With DFT-HSE06, we obtain for W<sub>3</sub>Nb<sub>4</sub>(0001) in R-3m, #166 (13.0 Å thick) (remark: doubtful: it includes the strain energy of another functional's geometry) a surface formation energy of 3.41 J/m2.